Compound & Space group & Functional & Remark & Result & measured \\
\hline
Al$_{2}$Ga$_{3}$P$_{3}$Se$_{3}$ & Pm & r2SCAN & - & hole effective mass m$_{h}$* harmonically averaged over directions 0.737 mₑ; frequency of the highest optical mode at Γ in the computed cell 446.2 cm-1; mixing enthalpy with respect to Pmm2 Ga$_{5}$P$_{3}$Se$_{3}$ and Pmm2 Al$_{5}$P$_{3}$Se$_{3}$ -3.558 meV/atom & - \\
Zn$_{2}$In$_{2}$O$_{5}$ & R3m & SCAN+rVV10 & - & hole effective mass m$_{h}$* harmonically averaged over directions 1.990 mₑ & - \\
Hg2CdZnTe4 & I-4 & r²SCAN+D4 & - & hole effective mass m$_{h}$* harmonically averaged over directions 0.102 mₑ & - \\
Cs$_{3}$SO$_{4}$Br & P$\bar{4}$3m & MN15-L & doubtful & hole effective mass m$_{h}$* harmonically averaged over directions 8.089 mₑ & - \\
SrMoSe4 & I41/a & PBEsol & doubtful: the gap is so narrow that the bands may be inverted & hole effective mass m$_{h}$* harmonically averaged over directions 0.818 mₑ & - \\
Pb$_{2}$InO$_{3}$F & P4/nmm & vdW-DF3-opt1 & - & hole effective mass m$_{h}$* harmonically averaged over directions 0.804 mₑ & - \\
KNaO & Cmce & PBEsol & doubtful & hole effective mass m$_{h}$* harmonically averaged over directions 2.866 mₑ & - \\
Cs$_{2}$AuAs & Cmcm & PBEsol+D3+SOC & - & hole effective mass m$_{h}$* harmonically averaged over directions 0.844 mₑ & - \\
Ga$_{5}$BP$_{6}$ & Pmm2 & r2SCAN & - & hole effective mass m$_{h}$* harmonically averaged over directions 0.237 mₑ & - \\
Rb$_{2}$NaInBr$_{4}$ & P2/m & rMS-RPBEl & doubtful & hole effective mass m$_{h}$* harmonically averaged over directions 1.902 mₑ & - \\
ordered Zn$_{0.4}$Cd$_{0.6}$Se$_{0.2}$S$_{0.8}$ & Cm & optPBE-vdW & - & hole effective mass m$_{h}$* harmonically averaged over directions 0.288 mₑ & - \\
Rb3PSe4 & I-43m & BEEF-vdW & - & hole effective mass m$_{h}$* harmonically averaged over directions 1.607 mₑ; second-order elastic constant C$_{11}$ 27.73 GPa; second-order elastic constant C$_{12}$ 5.00 GPa; second-order elastic constant C$_{44}$ -3.09 GPa & - \\
Cs3RbCu2AsP & Pm & PBEsol & - & hole effective mass m$_{h}$* harmonically averaged over directions 1.009 mₑ; isotropic shear modulus μ (Hill approximation) 7.02 GPa; Young's modulus (Voigt–Reuss–Hill average) 18.81 GPa; frequency of the highest optical mode at Γ in the computed cell 349.5 cm-1; mixing enthalpy with respect to Pm Cs$_{3}$RbCu$_{2}$As$_{2}$ and Pm Cs$_{3}$RbCu$_{2}$P$_{2}$ -2.837 meV/atom; ν$_{VRH}$ 0.340 & - \\
ordered AlP$_{0.25}$As$_{0.75}$ & P$\bar{4}$m2 & PBEsol & - & hole effective mass m$_{h}$* harmonically averaged over directions 0.280 mₑ; isotropic shear modulus μ (Hill approximation) 40.91 GPa; Young's modulus (Voigt–Reuss–Hill average) 104.0 GPa; second-order elastic constant C$_{11}$ 138.8 GPa; second-order elastic constant C$_{12}$ 31.75 GPa & - \\
BaTiAs$_{2}$O$_{8}$ & P$\bar{3}$ & r2SCAN & doubtful & hole effective mass m$_{h}$* harmonically averaged over directions 1.929 mₑ & - \\
CaLa$_{2}$ZrO$_{6}$ & R3 & r2SCAN & doubtful & hole effective mass m$_{h}$* harmonically averaged over directions 2.410 mₑ & - \\
ordered Sn$_{0.25}$Ge$_{0.375}$Si$_{0.375}$ & Cm & LDA & doubtful: the gap is so narrow that the bands may be inverted & hole effective mass m$_{h}$* harmonically averaged over directions 0.107 mₑ & - \\
CuAu-ordered CuInS$_{2}$ & - & r²SCAN+SOC & doubtful: the gap is so narrow that the bands may be inverted & hole effective mass m$_{h}$* harmonically averaged over directions 0.260 mₑ & CuInS2 (roquesite, I-42d): hole mass = 1.3 m_e (Hall effect) \\
MgAg2SnS4 & I-4 & BEEF-vdW & - & hole effective mass m$_{h}$* harmonically averaged over directions 0.548 mₑ & - \\
Zn$_{2}$Al$_{2}$Se$_{5}$ & P$\bar{3}$m1 & r²SCAN+D3(BJ) & - & hole effective mass m$_{h}$* harmonically averaged over directions 0.587 mₑ & - \\
Sr4GeS5 & I4 & PBEsol & - & hole effective mass m$_{h}$* harmonically averaged over directions 1.373 mₑ; isotropic shear modulus μ (Hill approximation) 29.09 GPa; Young's modulus (Voigt–Reuss–Hill average) 73.24 GPa; second-order elastic constant C$_{11}$ 111.1 GPa; second-order elastic constant C$_{12}$ 26.44 GPa & - \\
ScBiO$_{4}$ & P2/c & r2SCAN & doubtful & hole effective mass m$_{h}$* harmonically averaged over directions 2.277 mₑ & - \\
ZrSn$_{3}$S$_{3}$Se$_{5}$ & P3m1 & r²SCAN+rVV10 & - & hole effective mass m$_{h}$* harmonically averaged over directions 0.624 mₑ & - \\
KLiZnTe$_{2}$ & I$\bar{4}$m2 & HSE06 & doubtful & hole effective mass m$_{h}$* harmonically averaged over directions 0.676 mₑ & - \\
Cd2Mg5O7 & R3m & PBEsol & - & hole effective mass m$_{h}$* harmonically averaged over directions 1.165 mₑ; isotropic shear modulus μ (Hill approximation) 33.66 GPa; Young's modulus (Voigt–Reuss–Hill average) 91.78 GPa; second-order elastic constant C$_{11}$ 166.3 GPa; second-order elastic constant C$_{12}$ 80.97 GPa & - \\
ZnBi$_{2}$TiO$_{6}$ & R3 & r2SCAN & - & hole effective mass m$_{h}$* harmonically averaged over directions 1.550 mₑ & - \\
Ba$_{4}$N$_{2}$HBr & R$\bar{3}$m & r2SCAN & - & hole effective mass m$_{h}$* harmonically averaged over directions 1.467 mₑ & - \\
Be2CdPbSe4 & I-4 & r2SCAN & - & hole effective mass m$_{h}$* harmonically averaged over directions 0.530 mₑ & - \\
ordered Mg$_{0.25}$Hg$_{0.25}$Zn$_{0.5}$Te & P3m1 & r2SCAN & - & hole effective mass m$_{h}$* harmonically averaged over directions 0.245 mₑ & - \\
CdZn$_{2}$Te$_{3}$ & P31m & OFR2 & - & hole effective mass m$_{h}$* harmonically averaged over directions 0.238 mₑ & - \\
AsVO$_{4}$ & I4$_{1}$/amd & LDA & - & hole effective mass m$_{h}$* harmonically averaged over directions 0.500 mₑ & - \\
MgZnGeO$_{4}$ & Imma & r2SCAN & - & hole effective mass m$_{h}$* harmonically averaged over directions 0.944 mₑ & - \\